r2SCAN+rVV10 gives NiCoSi₂ [Pmc2₁, No. 26] (+1% biaxial strain in the (001) plane, other dimensions held) a density of states within about 0.2 eV of the Fermi level of 0.317 states/eV per atom.